First-principles data

Crystal; System; Functional; Remark; Defect charge transition energy (+2/+1) above the valence band edge of orthorhombic HfO2 [eV]; Defect charge transition energy (+1/0) above the valence band edge of orthorhombic HfO2 [eV]
O vacancy near the interface of orthorhombic HfO2(100) on amorphous SiO2; within a-SiO2, 5.9 Å beyond interface 2, first shell of 2 Si; TASK; "one site in one model; a metastable level in HSE06; the same calculation in HSE06 missed its lab check"; 1.52; 0.20